{"compound": "AlAg₂Ba", "space_group": "P6₃/mmc, No. 194", "method": "r²SCAN", "Ag–Al nearest-neighbor distance [angstrom]": 2.71, "Ba–Ag nearest-neighbor distance [angstrom]": 3.39}
{"compound": "rubidium germanium bromide (RbGeBr₃)", "space_group": "R3m, No. 160", "method": "r2SCAN+rVV10", "Ge–Br nearest-neighbor distance [angstrom]": 2.56, "Rb–Br nearest-neighbor distance [angstrom]": 3.85}
{"compound": "Tl₄PoSe₄", "space_group": "C2/m, No. 12", "method": "r2SCAN+rVV10", "Po–Se nearest-neighbor distance [angstrom]": 2.86, "Tl–Se nearest-neighbor distance [angstrom]": 3.00}
{"compound": "C16H22N8O", "space_group": "C2", "method": "r2SCAN+rVV10", "H–O nearest-neighbor distance [angstrom]": 1.00, "H–N nearest-neighbor distance [angstrom]": 1.02, "C–H nearest-neighbor distance [angstrom]": 1.08, "C–N nearest-neighbor distance [angstrom]": 1.33, "nearest-neighbour spacing d(N–N) [angstrom]": 1.36}
{"compound": "TbMn2O5", "space_group": "Pbam", "method": "r2SCAN+U", "Mn–O nearest-neighbor distance [angstrom]": 1.87, "Tb–O nearest-neighbor distance [angstrom]": 2.33}
{"compound": "RhIrPd", "space_group": "P-3m1", "method": "r²SCAN", "Rh–Ir nearest-neighbor distance [angstrom]": 2.68, "nearest-neighbour spacing d(Pd–Pd) [angstrom]": 2.72}
{"compound": "FeSr₂F₆", "space_group": "P2₁/c, No. 14", "method": "r2SCAN+U", "Fe–F nearest-neighbor distance [angstrom]": 1.98, "Sr–F nearest-neighbor distance [angstrom]": 2.46}
{"compound": "Na2PaNpTe4", "space_group": "P2/m", "method": "r2SCAN+rVV10", "Pa–Te nearest-neighbor distance [angstrom]": 3.13, "Np–Te nearest-neighbor distance [angstrom]": 3.16, "Na–Te nearest-neighbor distance [angstrom]": 3.20}
{"compound": "CsCrNpS4", "space_group": "P-1", "method": "r2SCAN+rVV10", "Cr–S nearest-neighbor distance [angstrom]": 2.17, "Np–S nearest-neighbor distance [angstrom]": 2.79, "Cs–S nearest-neighbor distance [angstrom]": 3.41}
{"compound": "Au₃Mg₂Sc", "space_group": "P3̄m1, No. 164", "method": "r²SCAN", "Mg–Au nearest-neighbor distance [angstrom]": 2.83, "Sc–Au nearest-neighbor distance [angstrom]": 2.85}
{"compound": "RuI₂Br", "space_group": "Ama2, No. 40", "method": "r2SCAN+rVV10", "Ru–Br nearest-neighbor distance [angstrom]": 2.55, "Ru–I nearest-neighbor distance [angstrom]": 2.64}
{"compound": "RuScY₂", "space_group": "Imm2, No. 44", "method": "r²SCAN", "Sc–Ru nearest-neighbor distance [angstrom]": 2.62, "Y–Ru nearest-neighbor distance [angstrom]": 2.84}